NbSi2 in P6222, Ir migration by the interstitial mechanism by r²SCAN → QB(Ir, TS) from Bader charge analysis -1.92 e, μ(Ir) at the transition state 0 μB, saddle-point relaxation volume 20.7 Å³, d_min(Ir-Si) at the TS 2.23 angstrom, d_min(Ir-Nb) at the TS 2.59 angstrom
ordered Hf0.5Zr0.5O2 in Pc, no. 7, fluorine-tantalum pair (F_O–Ta_Hf), polar orthorhombic phase, Hf and Zr in alternate (001) planes, charge -1, spin 1/2, on the O site with 2 Hf and 2 Zr at a mean 2.19 Å, about C1 symmetry, nucleus: Ta with 6 O at 1.99 to 2.42 Å and 1 Zr at 2.91 Å, part of the defect and with the most spin by DD-PBE0 on HSE06 geometries (remark: transition-metal guests' couplings missed their lab check; this charge is never the stable one; much of the isotropic part may be the PAW potential's error; the PAW potential made test molecules' isotropic parts too large; the orbital term is left out, and may be large; the isotropic part lacks core polarization) → isotropic hyperfine interaction parameter for tantalum-181 -213 MHz